Simulation summary

The (10-10) surface of Y3Bi2S in P-3m1 (14.6 Å film) was studied in r²SCAN+SOC (remark: doubtful), where its density of states within about 0.2 eV of the Fermi level equals 0.434 states/eV per atom.
Within WC, the (111) surface of Sr in Im-3m, no. 229 (10.8 Å film) is found to have a density of states within about 0.2 eV of the Fermi level of 0.679 states/eV per atom.
Within PBEsol, the (10-10) surface of ordered InP0.5Sb0.5 in P-3m1, no. 164 (3.4 Å film) (remark: doubtful) is found to have a density of states within about 0.2 eV of the Fermi level of 0.388 states/eV per atom.
The (11-20) surface of PtRu6 in R-3m, no. 166 (5.4 Å film) was studied in optB88-vdW, where its density of states within about 0.2 eV of the Fermi level equals 1.354 states/eV per atom.
A (101) surface slab of CuIn4Ni (about 7 Å thick ({111} on the underlying cubic axes), with Au for the outermost In) was studied in rev-vdW-DF2, where its density of states within about 0.2 eV of the Fermi level equals 0.434 states/eV per atom.
The (110) surface of InIrY2 in P4/mmm, no. 123 (7.3 Å film) was studied in HSE06, where its density of states within about 0.2 eV of the Fermi level equals 0.662 states/eV per atom.
Within HSE06, Se4SnY5 in I4/m, no. 87 is found to have a density of states within about 0.2 eV of the Fermi level of 0.381 states/eV per atom.
Within PBEsol, the (110) surface of AlIr3V2 in P4/mmm, no. 123 (3.9 Å film) is found to have a density of states within about 0.2 eV of the Fermi level of 1.076 states/eV per atom.
The (100) surface of As2Fe4Y in P42/mnm, no. 136 (3.6 Å film) was studied in PBEsol+SOC, where its density of states within about 0.2 eV of the Fermi level equals 0.894 states/eV per atom, its largest spin moment on one atom equals 2.437 μB and its largest orbital moment on one atom, in size equals 0.067 μB.
The (110) surface of GaPtV in I4mm, no. 107 (9.8 Å film) was studied in r²SCAN+SOC, where its density of states within about 0.2 eV of the Fermi level equals 0.683 states/eV per atom.
Sr2Au2Bi in Cmmm was studied in mTASK, where its density of states within about 0.2 eV of the Fermi level equals 0.234 states/eV per atom.
The (100) surface of Mo4Ta2TiW2 in C2/m, no. 12 (6.4 Å film) was studied in PBEsol, where its density of states within about 0.2 eV of the Fermi level equals 0.917 states/eV per atom.
Ca2LaNi in P4mm, no. 99 was studied in OFR2, where its density of states within about 0.2 eV of the Fermi level equals 0.963 states/eV per atom and its mean Fermi velocity equals 2.555 10⁵ m/s.
Within PBEsol, the (010) surface of Ir2SnSr2 in C2/c, no. 15 (9.1 Å film) is found to have a density of states within about 0.2 eV of the Fermi level of 0.571 states/eV per atom.
Within LDA, GeHf2 in I4/mcm, no. 140 is found to have a density of states within about 0.2 eV of the Fermi level of 0.419 states/eV per atom.
Within r2SCAN, the (001) surface of Pd8AuSn2 in Immm (12.0 Å film) is found to have a density of states within about 0.2 eV of the Fermi level of 0.441 states/eV per atom.